DFT results

Cu2GeSTe2 [Imm2] by hybrid DFT (HSE06) → computed electronic band gap 0.00 eV
Cs2Ag2HfSeS3 [P1] by DFT-PBEsol → electron effective mass 0.33 m_e
Ag2CdGeSe2Te2 [C2], +1% uniaxial strain along [010], other dimensions held by DFT (r2SCAN) → ΔE vs. the undeformed cell 0.519 meV atom⁻¹, σ (uniaxial, tension positive) 0.565 GPa
SrTeF6 [Fm-3m] by DFT-PBEsol → computed minimum direct energy gap 4.384 eV
Sn6Si5Ge [Cm] by DFT-PBEsol (remark: doubtful: it relaxed to a cell whose proportions differ from the given one's by over 8%) → electron effective mass 0.12 m_e
K3HCl2 [P-3m1] by DFT-PBEsol (remark: without LO-TO splitting) → top zone-centre optical mode 612 cm⁻¹
InAlB2P4 [Pmm2] by HLE17 → electron effective mass 0.29 m_e
Sr2HfS4 [Pbam], +1% uniaxial strain along [010], other dimensions held by GW (G₀W₀@HSE06) → computed electronic band gap 2.99 eV
Mg3CdO4 [P-6m2] by DFT (LDA) → atomic volume 11.9 Å^3/atom
NbWRu6Si4 [I4/mmm], -1% uniaxial strain along [001] by hybrid DFT (HSE06) → computed electronic band gap 0.00 eV
Ga3AlN3Sb [Cm], +2.4% biaxial strain in the (001) plane by DFT (r2SCAN) → lowest zone-centre optic mode frequency (negative when imaginary) 112.1 cm⁻¹
InMnGaF6 [P312] by r²SCAN+rVV10 → magnetic moment per atom 0.56 μ_B/atom